When an O atom (bonded to 1 Ga and 3 Zn; 2.68 Å from the defect) at interstitial H (charge -1; as H on metal; nearest metals Zn at 1.6 Å, Ga at 2.0 Å, Zn at 2.2 Å, Zn at 2.8 Å and Ga at 2.9 Å) in melt-quenched amorphous InGaZnO4 (quench rate 3 K/ps) is calculated with HSE06 on r2SCAN geometries (remark: such values missed their lab check; a learned potential made the glass; usually not the lowest form at this charge), the ¹⁷O quadrupole coupling C_Q (eQV_zz/h) is 2.01 MHz.